## CaMg2PBi (P3m1, #156), (11-20)-oriented surface, 4.5 Å thin film
hybrid DFT (HSE06) results
ionization energy: 4.7 eV

## Bi2Se2Te, S incorporated on the Se sublattice (S_Se) (3-fold site) in a sheet, doped with 12.5% sulfur
r2SCAN+D4 results
remark: doubtful
ionization energy: 5.6 eV

## KBaSb (F-43m, #216), (110)-oriented surface, 11.5 Å thin film
DFT-PBEsol results
ionization energy: 3.0 eV

## Mg2CdZnSe4 (Cm, #8), (010)-oriented surface, 4.2 Å thin film
DFT-PBEsol results
ionization energy: 6.2 eV

## Na2PtTe2 (Cmc21, #36), (100)-oriented surface, 7.8 Å thin film
HSE12s results
ionization energy: 5.0 eV

## LiH2N, neutral vacant H site (Va_H) in a sheet, 48 atoms per supercell
LAK results
ionization energy: 4.7 eV

## Cd4HgS5 (Imm2, #44), (100)-oriented surface, 8.3 Å thin film
hybrid DFT (HSE06) results
ionization energy: 6.5 eV

## HfSn2Se6 (R-3, #148), isolated sheet, 1 ML
rVV10 results
ionization energy: 6.2 eV

## LiZnPO4 (I-4), (100) surface, 11.8 Å film
optB88-vdW results
ionization energy: 7.6 eV

## alpha-PbO2, (010)-oriented surface, 5.9 Å thin film
DFT-PBEsol results
ionization energy: 7.4 eV

## KZnSb (P-6m2), (11-20) surface, 6.7 Å film
DFT (r2SCAN) results
ionization energy: 3.9 eV

## Bi2SSeI2 (Pm, #6), isolated sheet, layer count 2
TASK results
remark: doubtful
ionization energy: 6.3 eV

## GaAlNP (Pmc21), (110) surface, 9.1 Å film
hybrid DFT (HSE06) results
ionization energy: 5.8 eV

## Cd3Zn3S4Se2 (C2, #5), (100)-oriented surface, 18.1 Å thin film
hybrid DFT (HSE06) results
ionization energy: 6.5 eV

## Sr3SiO (Pnma), (100) surface, 14.1 Å film
hybrid DFT (HSE06) results
ionization energy: 1.9 eV

## TaO2 (P21/c, #14), (001)-oriented surface, 10.1 Å thin film
DFT (r2SCAN) results
ionization energy: 4.4 eV

## TlAsTe2 (R3m, #160), (11-20)-oriented surface, 8.3 Å thin film
hybrid DFT (HSE06) results
ionization energy: 5.0 eV

## InAl4As3Sb2 (Imm2, #44), (010)-oriented surface, 4.2 Å thin film
DFT-PBEsol results
ionization energy: 5.1 eV

## Tl2HgSe2 (Pbam, #55), (010)-oriented surface, 11.4 Å thin film
r2SCAN+rVV10 results
ionization energy: 5.3 eV

## Ra2PdO3 (Immm, #71), (001)-oriented surface, 20.2 Å thin film
HSE12s results
remark: doubtful: this k-mesh is coarse for a metal
ionization energy: 3.1 eV

## Sr5Se4Te (I4/m), (100) surface, 19.9 Å film
GAM results
ionization energy: 4.3 eV

## Cd2HgSSe2 (Cmc21), (010) surface, 11.0 Å film
DFT (r2SCAN) results
ionization energy: 5.9 eV

## KLuO2 (R-3m, #166), (11-20)-oriented surface, 6.7 Å thin film
GAM results
ionization energy: 3.7 eV

## Cs4KH5 (R-3m, #166), (11-20)-oriented surface, 4.3 Å thin film
DFT (LDA) results
ionization energy: 3.0 eV

## Fr2SnI4 (I4/mmm, #139), (100)-oriented surface, 12.3 Å thin film
HSE12s results
ionization energy: 5.0 eV

## Ge2Si10H3, isolated sheet
DFT (LDA) results
ionization energy: 4.6 eV

## CaAgSb (Pnma, #62), (010)-oriented surface, 6.8 Å thin film
HSE12 results
ionization energy: 4.5 eV

## LaPbSbO6 (P312, #149), (11-20)-oriented surface, 5.5 Å thin film
WC results
ionization energy: 6.8 eV

## HgZnTe2 (Pna21, #33), (100)-oriented surface, 3.8 Å thin film
DFT-PBEsol results
ionization energy: 5.2 eV

## Pb4SnSSe4 (R3m, #160), (11-20)-oriented surface, 8.5 Å thin film
TASK results
ionization energy: 4.5 eV

## B-type Y2O3, (001)-oriented surface, 5.6 Å thin film
DFT (r2SCAN) results
ionization energy: 3.1 eV

## Mg2Al2S3Te2 (P-3m1, #164), isolated sheet, layer count 2
HSE06+D3 results
ionization energy: 5.8 eV